{"formula": "InAsO4", "sg": "I41/a", "xc": "mBJ", "effective mass of electrons [mₑ]": 0.32}
{"formula": "ScSbO4", "sg": "#14", "xc": "PBEsol", "effective mass of electrons [mₑ]": 0.45}
{"formula": "B5N2P2As", "sg": "#119", "xc": "BLYP", "effective mass of electrons [mₑ]": 0.34}
{"formula": "AuInSe2", "sg": "#1", "xc": "PBEsol", "effective mass of electrons [mₑ]": 0.47}